Compound & Space group & Method & Smallest distance between the centers of two waveguides for 1550 nm light [nm] \\
\hline
GaInO3 II & - & MPB, on r2SCAN with the gap of HSE06 & 2685 \\
Cd3MgS4 & P-43m & MPB, on r2SCAN+rVV10 with the gap of HSE06 & 2024 \\
BeCd4Te5 & I-4 & MPB, on r2SCAN with the gap of HSE06 & 1419 \\
CuGaSe4Si & I-4 & MPB, on r2SCAN with the gap of HSE06 & 1439 \\
As2BeK4 & R-3m & MPB, on r2SCAN with the gap of HSE06 & 1818 \\
CIn2S & I-42d & MPB, on r2SCAN with the gap of HSE06 & 1354 \\
zinc-blende MgTe & - & MPB, on r2SCAN with the gap of HSE06 & 1917 \\
Ag2BGaS4 & I-4 & MPB, on r2SCAN+rVV10 with the gap of HSE06 & 1564 \\
CdSeTeZn & R3m & MPB, on r2SCAN+rVV10 with the gap of HSE06 & 1491 \\
Th2AsON & P3m1 & MPB, on r2SCAN with the gap of HSE06 & 1246 \\
CuPt-ordered AlAs2Ga & R3m & MPB, on r2SCAN with the gap of HSE06 & 1177 \\
AgInMg2Te4 & I-42m & MPB, on r2SCAN+rVV10 with the gap of HSE06 & 1517 \\
Cu2GeMgSe4 & I-42m & MPB, on r2SCAN with the gap of HSE06 & 1241 \\
AgFHgS & Pmma & MPB, on r2SCAN with the gap of HSE06 & 1781 \\